DFT results

[ωB97X-D3(BJ)] gas-phase abstraction pathway from AlH(CH3)2 + OH to Al(CH3)2 + H2O: activation entropy ΔS‡ at 298 K and 1 bar for the doublet pathway from isolated reactants = -141.2 J/(mol K), ΔZPE‡ (doublet, relative to separated reactants) = 9.7 kJ/mol
[RPBE on rescaled r²SCAN geometries] MoP (P-6m2, no. 187), freestanding 3.02 nm (0001) film, thickness 19 atomic layers, two P-terminated surfaces, T = 300 K, I ∥ [11-20] (remark: not checked against measurements): ballistic electrical conductance per unit width with a rigid -0.2 eV shift of the Fermi level = 20.1 G₀/nm, ballistic electrical conductance per unit width with a rigid -0.1 eV shift of the Fermi level = 20.2 G₀/nm, ballistic electrical conductance per unit width with a rigid +0.1 eV shift of the Fermi level = 23.3 G₀/nm, ballistic electrical conductance per unit width with a rigid +0.2 eV shift of the Fermi level = 21.9 G₀/nm
[PBE0-D3(BJ)/SMD//B3LYP-D4] aqueous SiH(NH2)2-NHSiH3 + H2O reaction (Si–N cleavage, cluster model of hydrogen-rich nitride or polysilazane), pure water, 3 explicit water molecules added, via the associative pathway (remark: this method missed its lab check; ωB97M-V's Si-N barriers are far below those from measured etch rates): ΔG‡(25 °C, largest rise from reactants or any earlier minimum) = 67.4 kJ/mol, log10 of the reaction rate per bond in 1/s from the Eyring equation for pure water at 25 °C = 1.0
[PBEsol] Pt/θ-TaN(0001) (single adatom, clean Ta-terminated surface), unreacted on the surface (remark: the same calculation in r2SCAN+rVV10 missed its lab check; the program warned about an electronic state): adatom binding energy E_b, free-atom reference (positive = bound) = 7.73 eV
[transition-state theory on optB88-vdW//r²SCAN+rVV10] clean (111) surface of platinum, reaction HfCl4 → HfCl3* + Cl* at a full inhibitor layer of acetylacetone (enol) (bound by Hacac → C5H7O2* + ½ H2; 2.4 per nm²), less one molecule per cell,, 1.67 nm² supercell, gas pressure 10 Pa (remark: not checked against measurements; from a constrained structure, not a true saddle; with estimated vibrations): activation energy for reaction out of the adsorbed state from the Arrhenius equation at 250 °C = 0.33 eV, log10 of the rate constant from the adsorbed state in s⁻¹ at 250 °C = 10.0, log10(k_−1/s⁻¹) for the reverse step at 250 °C = 12.9, log10 of the one-way (forward) rate per site in s⁻¹ at 250 °C, with no reverse reaction = 4.1
[HSE06 (partly with r²SCAN force constants) + T-matrix and Boltzmann transport] GaP, germanium on the gallium site, defect charge +1, conc. 1E20 cm-3, temp. 300 K, relaxation-time approx., w/o free-carrier scattering (remark: the same calculation in r2SCAN missed its lab check on dopants that give free carriers; the defect's scattering is probably a little low): ν at 50% cumulative κ_L = 2.0 THz, MFP at the 50% point of the phonon thermal conductivity accumulation function = 880 nm
[ωB97M-V//ωB97X-D3(BJ)] gas-phase electron-impact dissociative ionization e + SiOF → SiO⁺ + F + 2e (remark: not checked against measurements): minimum energy thermochemically required for the reaction at 0 K = 14.97 eV
[r²SCAN with HSE06 band edges] hafnon (HfSiO4), tin on the silicon site, atoms exchanged with reservoirs of the pure elements (remark: not converged with the cell's size; not checked against measurements): E_form (E_F at midgap) = 6.30 eV, most stable charge state with the Fermi level at midgap = 0.00 e
[scalar-relativistic PBE0] Fe–Sr pair (neutral atoms, isolated), lowest electronic state found, classical scattering, repulsive part of the potential, vs. center-of-mass energy (remark: not checked against measurements): elastic momentum-transfer cross section Q_m at 100 eV = 3.66 Å², elastic momentum-transfer cross section Q_m at 300 eV = 2.35 Å², elastic momentum-transfer cross section Q_m at 1000 eV = 1.33 Å², elastic momentum-transfer cross section Q_m at 3000 eV = 0.676 Å²
[collision theory for hard spheres 5 Å across] gas-phase oxidative addition Ir(C2H4)(acac) + SiH4 → IrH(C2H4)(SiH3)(acac), acac: acetylacetonate (remark: not checked against measurements; no saddle was found, and the real rate may be far lower; may be far slower at low pressure): base-10 logarithm of an upper limit to the limiting high-pressure rate constant k_∞ in cm³ molecule⁻¹ s⁻¹ at 100 °C = -9.4, base-10 logarithm of an upper limit to the limiting high-pressure rate constant k_∞ in cm³ molecule⁻¹ s⁻¹ at 200 °C = -9.3, base-10 logarithm of an upper limit to the limiting high-pressure rate constant k_∞ in cm³ molecule⁻¹ s⁻¹ at 300 °C = -9.3, base-10 logarithm of an upper limit to the limiting high-pressure rate constant k_∞ in cm³ molecule⁻¹ s⁻¹ at 400 °C = -9.3
[r²SCAN+rVV10//rev-vdW-DF2] sublimation Al2(OtBu)6(s) → Al2(OtBu)6(g), molecular crystal, space group P-1, 1 formula unit per primitive cell, hypothetical packing copied from the In analogue, an ordered model of a disordered crystal (remark: the same calculation in rev-vdW-DF2 missed its lab check on differences between like compounds): sublimation energy at 0 K without ZPE = 138.7 kJ/mol, sublimation enthalpy ΔH_sub at 298 K = 135.6 kJ/mol
[PBEsol on HSE06 geometries] GaN capped with Si3N4 on its polar surfaces, N vacancy (charge -1; 3.7 Å into the amorphous Si3N4 from the interface at the Ga face (0001) of GaN; nearest its centre are Si at 0.8 Å, Si at 1.9 Å and Si at 2.1 Å) in a stack (remark: atoms' shifts narrowly missed their lab check; one small model of the interface; includes a wider rearrangement of the stack; atoms move off their sites): initial-state shift in the 2p binding energy of one silicon atom caused by the defect centered 0.8 Å away = -1.23 eV, initial-state shift in the 2p binding energy of one silicon atom caused by the defect centered 1.9 Å away = 0.09 eV, initial-state shift in the 2p binding energy of one silicon atom caused by the defect centered 2.1 Å away = -0.99 eV, initial-state shift in the 1s binding energy of one nitrogen atom caused by the defect centered 2.2 Å away = -0.29 eV, initial-state shift in the 1s binding energy of one nitrogen atom caused by the defect centered 2.4 Å away = -0.04 eV, initial-state shift in the 1s binding energy of one nitrogen atom caused by the defect centered 2.6 Å away = -0.46 eV
[PBE0-D3(BJ)/SMD//B3LYP-D4 with no outer waters] the aqueous half-reaction [WO2Cl2(H2O)2] + H⁺ + e⁻ ⇌ [WOCl2(OH)(H2O)2] (remark: the same calculation in ωB97M-V/SMD missed its lab check; the method's mean absolute error on like measurements is 0.38 V): standard reduction potential on the SHE scale = -0.06 V
[rev-vdW-DF2] Mo((CH3)3CN)2Cl2 adsorbed on Mo(110) (remark: this method missed its lab check on binding energies; some starts fell apart, so it may be short-lived): harmonic-oscillator adsorption free energy at 10 Pa, 200 °C = -4.00 eV, harmonic-oscillator adsorption free energy at 10 Pa, 300 °C = -3.67 eV, harmonic-oscillator adsorption free energy at 10 Pa, 400 °C = -3.34 eV
[rev-vdW-DF2] reaction CH3CH2CH* → CH3CH2C* + H* on Si-terminated ZrSi2(021) (axes c < a < b) (remark: this method missed its lab check): barrier height from the adsorbed reactant to the transition state = 0.71 eV
[r2SCAN] cubic diamond (C), substitutional antimony, in the q = +1 charge state: Sb–C interatomic distance (4 closest C neighbours) = 1.88 Å, Sb–C bond-stretching force constant (4 nearest C neighbours) = 36.1 eV/Å²